| Formula | Space group | experimental value | Functional | Remark | Result |
|---|---|---|---|---|---|
| MnCo4Li3O8 | P-1 | - | r2SCAN meta-GGA | the magnetic order is undecided | maximum atomic magnetic moment μ_max 2.54 μ_B; saturation magnetization 0.50 T; ferromagnetic stabilization energy relative to the lowest competing magnetic order -73 meV per magnetic atom |
| MnTl2GeSe4 | I-42m | - | r2SCAN+rVV10 | - | maximum atomic magnetic moment μ_max 4.30 μ_B; saturation magnetization 0.00 T; ferromagnetic stabilization energy relative to the lowest competing magnetic order -18 meV per magnetic atom |
| Fe2Co2As3S5 | P1 | - | r2SCAN meta-GGA | - | maximum atomic magnetic moment μ_max 1.28 μ_B; saturation magnetization 0.07 T |
| CoY6NaI12 | R-3 | - | r2SCAN+U+rVV10 | - | maximum atomic magnetic moment μ_max 1.37 μ_B; saturation magnetization 0.00 T |
| Co3NiZnO8 | R3m | - | r2SCAN+U | the magnetic order is undecided | maximum atomic magnetic moment μ_max 0.36 μ_B; saturation magnetization 0.09 T; ferromagnetic stabilization energy relative to the lowest competing magnetic order 0.0 meV per magnetic atom |
| TaFeKN3 | Cc | - | r2SCAN+rVV10 | - | maximum atomic magnetic moment μ_max 3.39 μ_B; saturation magnetization 0.00 T; ferromagnetic stabilization energy relative to the lowest competing magnetic order -244 meV per magnetic atom |
| Ni4Th4Si7 | Cmcm | - | r2SCAN meta-GGA | - | maximum atomic magnetic moment μ_max 0.08 μ_B; saturation magnetization 0.02 T; magnitude of the spin polarization at the Fermi level 2 % |
| FeO(OH) | Pnma | ordered moment 4 μB (α (goethite), for Fe), saturation magnetisation 0.0025 T (goethite, weak parasitic ferromagnetism, approximate) | r2SCAN+U | - | maximum atomic magnetic moment μ_max 3.85 μ_B; saturation magnetization 0.00 T; ferromagnetic stabilization energy relative to the lowest competing magnetic order -181 meV per magnetic atom |